First-principles data

bare MgO(100), ordered monolayer of the thiol C10H5F17S (R-SH → RS* + H*, R = 1H,1H,2H,2H-perfluorodecyl, H* on a surface anion), 3.25 molecules per nm², 2 per cell | rev-vdW-DF2 (remark: not checked against measurements; protons moved, so the layer isn't quite the equation's product) | monolayer formation energy per molecule from the uncoated substrate and the vapor (negative values favorable): -1.13 eV | monolayer formation energy per unit area from the uncoated surface and the gas (negative if favourable): -3.7 eV/nm²
bare Ni(111) surface, ordered monolayer of the carboxylic acid C13H23F3O2 (R-COOH → RCOO* + ½ H2, R = 12,12,12-trifluorododecyl), 4.81 molecules per nm², 1 per cell | BEEF-vdW on rev-vdW-DF2 geometries (remark: not checked against measurements) | monolayer formation energy per molecule from the uncoated substrate and the vapor (negative values favorable): -1.32 eV | work function of the surface without the monolayer: 5.28 eV
bare Au(111) surface, ordered monolayer of the alkyne C6H10 (R-C≡CH → RCC* + ½ H2, R = butyl), 3.92 molecules per nm², 2 per cell | rev-vdW-DF2 (remark: not checked against measurements; without the herringbone reconstruction) | monolayer formation energy per molecule from the uncoated substrate and the vapor (negative values favorable): -0.13 eV | monolayer formation energy per unit area from the uncoated surface and the gas (negative if favourable): -0.5 eV/nm² | work function of the surface without the monolayer: 5.50 eV
bare monoclinic ZrO2(-111), ordered monolayer of the phosphonic acid C11H25O4P (R-PO(OH)2 → RPO3H* + H*, R = 11-hydroxyundecyl, H* on a surface anion), 2.25 molecules per nm², 1 per cell | BEEF-vdW on rev-vdW-DF2 geometries (remark: not checked against measurements; protons moved, so the layer isn't quite the equation's product) | monolayer formation energy per molecule from the uncoated substrate and the vapor (negative values favorable): -3.43 eV
bare (1-102)-oriented α-Al2O3 substrate, ordered monolayer of the phosphonic acid C4H11O3P (R-PO(OH)2 → RPO3H* + H*, R = butyl, H* on a surface anion), 2.74 molecules per nm², 2 per cell | optB88-vdW on rev-vdW-DF2 geometries (remark: not checked against measurements; protons moved, so the layer isn't quite the equation's product) | monolayer formation energy per molecule from the uncoated substrate and the vapor (negative values favorable): -4.56 eV
bare wurtzite ZnO(10-10), ordered monolayer of the sulfonic acid C6H6O3S (R-SO3H → RSO3* + H*, R = phenyl, H* on a surface anion), 2.39 molecules per nm², 2 per cell | optB88-vdW on rev-vdW-DF2 geometries (remark: not checked against measurements) | monolayer formation energy per molecule from the uncoated substrate and the vapor (negative values favorable): -3.24 eV
bare Pt(111) surface, ordered monolayer of the sulfonic acid C4H10O3S (R-SO3H → RSO3* + ½ H2, R = butyl), 4.28 molecules per nm², 2 per cell | optB88-vdW on rev-vdW-DF2 geometries (remark: not checked against measurements; includes a rearrangement of the surface) | monolayer formation energy per molecule from the uncoated substrate and the vapor (negative values favorable): -1.05 eV
pristine (110) face of RuO2, ordered monolayer of the thiol C6H6S (R-SH → RS* + H*, R = phenyl, H* on a surface anion), 2.55 molecules per nm², 1 per cell | BEEF-vdW on rev-vdW-DF2 geometries (remark: not checked against measurements; r2SCAN+rVV10's magnetism here may be an artefact; without spin, though the layer may be magnetic) | monolayer formation energy per molecule from the uncoated substrate and the vapor (negative values favorable): -2.05 eV
pristine (110) face of RuAl, ordered monolayer of the amine C8H19N (R-NH2 → RNH2*, R = octyl), 3.99 molecules per nm², 1 per cell | optB88-vdW on rev-vdW-DF2 geometries (remark: not checked against measurements; r2SCAN+rVV10's magnetism here may be an artefact) | monolayer formation energy per molecule from the uncoated substrate and the vapor (negative values favorable): -1.88 eV
hydroxylated rutile SnO2(110), with 4.7 terminal OH and 4.7 bridging OH per nm², ordered monolayer of the silanetriol C10H7F17O3Si (O-H* + R-Si(OH)3 → O-Si(OH)2R* + H2O, R = 1H,1H,2H,2H-perfluorodecyl), 3.11 molecules per nm², 2 per cell | BEEF-vdW on rev-vdW-DF2 geometries (remark: not checked against measurements; sensitive to the slab's thickness; the silanes aren't cross-linked) | monolayer formation energy per molecule from the uncoated substrate and the vapor (negative values favorable): -1.07 eV
theta-TaN(0001) terminated by Ta, ordered monolayer of the thiol C8H18S (R-SH → RS* + ½ H2, R = octyl), 3.84 molecules per nm², 2 per cell | rev-vdW-DF2 (remark: not checked against measurements; the uncoated surface has a lower, rebuilt form) | monolayer formation energy per molecule from the uncoated substrate and the vapor (negative values favorable): -3.51 eV | monolayer formation energy per unit area from the uncoated surface and the gas (negative if favourable): -13.5 eV/nm²
bare tetragonal SrTiO3(001), SrO-ended, ordered monolayer of the carboxylic acid C9H18O2 (R-COOH → RCOO* + H*, R = octyl, H* on a surface anion), 3.3 molecules per nm², 1 per cell | BEEF-vdW on rev-vdW-DF2 geometries (remark: not checked against measurements) | monolayer formation energy per molecule from the uncoated substrate and the vapor (negative values favorable): -2.54 eV
bare hexagonal La2O3(0001), ordered monolayer of the thiol C10H5F17S (R-SH → RS* + H*, R = 1H,1H,2H,2H-perfluorodecyl, H* on a surface anion), 2.99 molecules per nm², 2 per cell | rev-vdW-DF2 (remark: not checked against measurements; includes a rearrangement of the surface) | monolayer formation energy per molecule from the uncoated substrate and the vapor (negative values favorable): -1.68 eV | monolayer formation energy per unit area from the uncoated surface and the gas (negative if favourable): -5.0 eV/nm²
pristine (111) face of Cu2O, ordered monolayer of the carboxylic acid C7HF5O2 (R-COOH → RCOO* + H*, R = pentafluorophenyl, H* on a surface anion), 3.23 molecules per nm², 2 per cell | r2SCAN+rVV10 on rev-vdW-DF2 geometries (remark: not checked against measurements; a non-stoichiometric surface may be more stable; includes a rearrangement of the surface) | monolayer formation energy per molecule from the uncoated substrate and the vapor (negative values favorable): -2.18 eV
bare Rh(111) surface, ordered monolayer of the phosphonic acid C4H11O3P (R-PO(OH)2 → RPO3H* + ½ H2, R = butyl), 3.22 molecules per nm², 1 per cell | BEEF-vdW on rev-vdW-DF2 geometries (remark: not checked against measurements) | monolayer formation energy per molecule from the uncoated substrate and the vapor (negative values favorable): -1.26 eV | work function of the surface without the monolayer: 5.37 eV
bare Ta(110) surface, ordered monolayer of the carboxylic acid C13H10O2 (R-COOH → RCOO* + ½ H2, R = biphenyl-4-yl), 4.35 molecules per nm², 2 per cell | rev-vdW-DF2 (remark: not checked against measurements; a carboxylate has bent over, and binds through its carbon too) | monolayer formation energy per molecule from the uncoated substrate and the vapor (negative values favorable): -3.93 eV | monolayer formation energy per unit area from the uncoated surface and the gas (negative if favourable): -17.1 eV/nm²
bare rutile GeO2(110), ordered monolayer of the thiol C6H6S (R-SH → RS* + H*, R = phenyl, H* on a surface anion), 4.2 molecules per nm², 3 per cell | rev-vdW-DF2 (remark: not checked against measurements; sensitive to the slab's thickness; not every molecule is bonded to the surface; protons moved, so the layer isn't quite the equation's product) | monolayer formation energy per molecule from the uncoated substrate and the vapor (negative values favorable): -1.34 eV | monolayer formation energy per unit area from the uncoated surface and the gas (negative if favourable): -5.6 eV/nm²
bare Ti(0001), ordered monolayer of the carboxylic acid C11H5F17O2 (R-COOH → RCOO* + ½ H2, R = 1H,1H,2H,2H-perfluorodecyl), 2.69 molecules per nm², 1 per cell | BEEF-vdW on rev-vdW-DF2 geometries (remark: not checked against measurements; r2SCAN+rVV10's magnetism here may be an artefact; a carboxylate has bent over, and binds through its carbon too; without spin, though the layer may be magnetic) | monolayer formation energy per molecule from the uncoated substrate and the vapor (negative values favorable): -5.22 eV
bare Nb(110), ordered monolayer of the carboxylic acid C13H26O2 (R-COOH → RCOO* + ½ H2, R = dodecyl), 4.34 molecules per nm², 1 per cell | rev-vdW-DF2 (remark: not checked against measurements; a carboxylate has bent over, and binds through its carbon too) | monolayer formation energy per molecule from the uncoated substrate and the vapor (negative values favorable): -4.08 eV | monolayer formation energy per unit area from the uncoated surface and the gas (negative if favourable): -17.7 eV/nm²
bare CoSi2(111), ending in a Si-Co-Si trilayer, ordered monolayer of the carboxylic acid C13H26O2 (R-COOH → RCOO* + ½ H2, R = dodecyl), 5.47 molecules per nm², 2 per cell | r2SCAN+rVV10 on rev-vdW-DF2 geometries (remark: not checked against measurements; includes a rearrangement of the surface) | monolayer formation energy per molecule from the uncoated substrate and the vapor (negative values favorable): -1.63 eV
bare Ag(111) surface, ordered monolayer of the sulfonic acid C18H38O3S (R-SO3H → RSO3* + ½ H2, R = octadecyl), 3.47 molecules per nm², 1 per cell | BEEF-vdW on rev-vdW-DF2 geometries (remark: not checked against measurements) | monolayer formation energy per molecule from the uncoated substrate and the vapor (negative values favorable): -1.81 eV | work function of the surface without the monolayer: 4.68 eV
pristine (100) face of ZrN, ordered monolayer of the thiol C4H10S (R-SH → RS* + ½ H2, R = butyl), 3.18 molecules per nm², 1 per cell | BEEF-vdW on rev-vdW-DF2 geometries (remark: not checked against measurements) | monolayer formation energy per molecule from the uncoated substrate and the vapor (negative values favorable): -1.82 eV | work function of the surface without the monolayer: 2.71 eV
bare Ir(111) surface, ordered monolayer of the amine C18H39N (R-NH2 → RNH2*, R = octadecyl), 3.93 molecules per nm², 1 per cell | rev-vdW-DF2 (remark: not checked against measurements; a thicker slab probably binds a little more strongly) | monolayer formation energy per molecule from the uncoated substrate and the vapor (negative values favorable): -2.68 eV | monolayer formation energy per unit area from the uncoated surface and the gas (negative if favourable): -10.5 eV/nm²
pristine (110) face of NiAl, ordered monolayer of the carboxylic acid C13H23F3O2 (R-COOH → RCOO* + ½ H2, R = 12,12,12-trifluorododecyl), 4.33 molecules per nm², 1 per cell | BEEF-vdW on rev-vdW-DF2 geometries (remark: not checked against measurements) | monolayer formation energy per molecule from the uncoated substrate and the vapor (negative values favorable): -2.23 eV | work function of the surface without the monolayer: 4.93 eV